## silanol-terminated alpha-cristobalite SiO₂ (101) surface, 4.9 OH nm⁻², all single silanols, etch step (*O)3SiF + HF(g) + H2O(g) → (*O)2SiF2 + *OH + H2O(g) (HF breaking the Si-O back bond, with H2O as the proton's relay), simulation cell with a 1.63 nm² cross-section parallel to the surface
r2SCAN+rVV10 results
lower bound on the imaginary-mode wavenumber of the transition state: 258 cm⁻¹